Calculated properties

[HSE06-D3(BJ)//r²SCAN+rVV10] pristine mixed-dimer-terminated InP(001)-2×4, neutral As atom on P's site, A = 2.77 nm² per surface cell (remark: r2SCAN+rVV10 missed its lab check): segregation energy from the seventh atomic layer to the top atomic layer (negative if favourable) = -0.24 eV, segregation energy from the seventh atomic layer to the third atomic layer (negative if favourable) = -0.10 eV, segregation energy from the seventh atomic layer to the fifth atomic layer (negative if favourable) = -0.04 eV